Simulation summary

[HISS] D022 Al3V [I4/mmm], substitutional Rh on the vanadium site (Rh_V), 1 in 9: density of states within about 0.4 eV of the Fermi level = 0.129 states/eV per atom